- trigonal Mg3Zn5S6Te2 (space group P3m1): r2SCAN+rVV10+SOC formation enthalpy -1.10 eV/atom
- L21 Ni2CuSn, [110] axis strained uniaxially by +3%: HSE03 calculated electronic band gap 0.00 eV
- orthorhombic MnFePtNi (space group Imm2): optB88-vdW density of states N(E) averaged over approximately E_F ± 0.4 eV 1.312 states/eV per atom, largest local magnetic moment (spin contribution) 2.661 Bohr magnetons
- monoclinic Cu2CdSiS2Se2 (space group C2), [100], [010] shear strain component = +0.75%: PBEsol orientationally averaged effective hole mass (harmonic average) 0.332 m_e, ΔE vs. the undeformed cell 0.140 meV per atom, τ_shear 0.297 GPa